DFT results

Crystal  Space group  System  Method  Remark  Result  observed
IrCu<sub>3</sub>  Cmmm  pressurized to 8 GPa  DFT (LDA)  -  density of states within about 0.2 eV of the Fermi level 0.514 states/eV per atom; mean Fermi velocity 5.325 10⁵ m/s  -
rock-salt GaP  Fm-3m  -  DFT (PBEsol)  -  density of states within about 0.2 eV of the Fermi level 0.531 states/eV per atom; mean Fermi velocity 8.517 10⁵ m/s; shear modulus (Hill average) 32.72 GPa; Young's modulus (Hill average) 87.84 GPa; energy relative to the Pa-3 structure 192.7 meV/atom  GaP (F-43m): shear modulus 56 GPa (polycrystal, 298 K), Young's modulus 140 GPa
SnHgSeTe  R3m  -  rev-vdW-DF2  -  density of states within about 0.2 eV of the Fermi level 0.416 states/eV per atom; mean Fermi velocity 7.455 10⁵ m/s  -
PdNiGeSi  Pmc2<sub>1</sub>  (001) biaxial strain, ε = +2%  RPBE  -  density of states within about 0.2 eV of the Fermi level 0.312 states/eV per atom  -
ordered Hf<sub>0.5</sub>Zr<sub>0.25</sub>Ti<sub>0.25</sub>Si  Pm  (010) biaxial strain, ε = +1.6%  TPSS  -  density of states within about 0.2 eV of the Fermi level 0.286 states/eV per atom  -
TaOTe  Pmn2<sub>1</sub>  -  DFT (PBE)  -  density of states within about 0.2 eV of the Fermi level 0.636 states/eV per atom  -
CuHfTiBi<sub>3</sub>  Pmm2  -  DFT (LDA)  -  density of states within about 0.2 eV of the Fermi level 0.682 states/eV per atom  -
ScZr2C3  I4/mmm  +4.5% biaxial strain in the (110) plane  BLYP  -  density of states within about 0.2 eV of the Fermi level 0.370 states/eV per atom; energy relative to the unstrained cell 57.45 meV/atom; mean in-plane stress, positive in tension 13.73 GPa  -
Ag<sub>3</sub>In<sub>3</sub>SnSb  Pmm2  -  DFT (PBE)  doubtful: the k-mesh, or the interpolation on it, may be too coarse  density of states within about 0.2 eV of the Fermi level 0.367 states/eV per atom  -
ordered Hf<sub>0.5</sub>Zr<sub>0.5</sub>S<sub>2</sub>  R-3m  pressurized to 6 GPa  revTPSS  -  density of states within about 0.2 eV of the Fermi level 0.199 states/eV per atom  -
NbSnO<sub>4</sub>  Cmmm  pressurized to 9 GPa  DFT (PBEsol)  -  density of states within about 0.2 eV of the Fermi level 0.262 states/eV per atom  -
Si<sub>3</sub>C  R3m  pressurized to 20 GPa  DFT (PBEsol)  -  density of states within about 0.2 eV of the Fermi level 0.336 states/eV per atom; mean Fermi velocity 9.286 10⁵ m/s  -
ordered Sn<sub>0.5</sub>Si<sub>1.5</sub>GeC  Pmm2  (100) biaxial strain, ε = +1.2%  DFT (PBEsol)  -  density of states within about 0.2 eV of the Fermi level 0.231 states/eV per atom; energy relative to the unstrained cell 2.896 meV/atom; mean in-plane stress, positive in tension 2.373 GPa  -
VNbO4  Cmmm  -3% uniaxial strain along [100], other dimensions held  DFT (PBEsol)  -  density of states within about 0.2 eV of the Fermi level 0.629 states/eV per atom; spin polarisation near the Fermi level 84.25 %; largest spin moment on one atom 1.476 μB; energy relative to the unstrained cell 17.82 meV/atom; uniaxial stress, positive in tension -17.17 GPa  -
WMoIr2Co4  Amm2  +2.4% shear strain between [001] and [100]  DFT (PBEsol)  -  density of states within about 0.2 eV of the Fermi level 0.793 states/eV per atom; spin polarisation near the Fermi level 7.93 %; largest spin moment on one atom 0.530 μB; energy relative to the unstrained cell 2.903 meV/atom; shear stress 3.138 GPa  -
Ti<sub>3</sub>S<sub>2</sub>Se<sub>4</sub>  P-3m1  -  PBE+D3(BJ)  -  density of states within about 0.2 eV of the Fermi level 0.294 states/eV per atom  -